Crystal  Symmetry  Case  Method  Remark  Result  lab value
LaYCN₂O₂  P3m1  -  evGW0@PBEsol  -  calculated smallest direct gap 5.612 eV  -
TlSbF₆  R3̄m  -  HSE06  -  calculated smallest direct gap 5.792 eV  -
Ca₄GeS₅  I4  -  HSE06  -  calculated smallest direct gap 3.052 eV; hole effective mass m_h* harmonically averaged over directions 0.577 mₑ  -
MgZnSe₂  P4̄m2  +0.75% biaxial strain in the (001) plane  DD-RSH-CAM  -  calculated smallest direct gap 3.362 eV  -
Si₂CN₄  Aea2  -1.2% uniaxial strain along [100]  HSE06  -  calculated smallest direct gap 5.844 eV; strain energy 0.899 meV/atom; uniaxial tensile stress (negative in compression) -1.804 GPa  -
RbLiWO₄  I4̄  -  r2SCAN0  -  calculated smallest direct gap 7.569 eV  -
LaYP₂  P4/mmm  -  mBEEF  doubtful: the gap is so narrow that the bands may be crossed or inverted  calculated smallest direct gap 0.087 eV  -
BaSiF6  R-3m  -  r2SCANh  -  calculated smallest direct gap 9.750 eV  -
InAl₅As₃Sb₃  P3m1  -1.5% biaxial strain in the (11-20) plane, other dimensions held  HSE06  -  calculated smallest direct gap 1.115 eV; strain energy 5.874 meV/atom; mean in-plane stress σ_∥ (positive = tensile) -2.394 GPa  -
CdGeAs₂  I4̄2d  on the lattice of ZnGeAs2  GW (G₀W₀@r2SCAN)  -  calculated smallest direct gap 1.358 eV  unstrained CdGeAs2 (I-42d): band gap = 0.53 eV (0 K)
Pb4CaTe5  I4/mmm  -  HSE06  -  calculated smallest direct gap 1.464 eV  -
Li₂TlAsS₄  I4̄2m  -  LDA  -  calculated smallest direct gap 1.166 eV  -